Simulation summary

With PBEsol, we obtain for VNbTi₂O₈ (space group C222, #21) (remark: doubtful: it includes the strain energy of another functional's geometry) a mixing enthalpy with respect to I4̄m2 TiVO₄ and I4̄m2 TiNbO₄ of -34.92 meV per atom.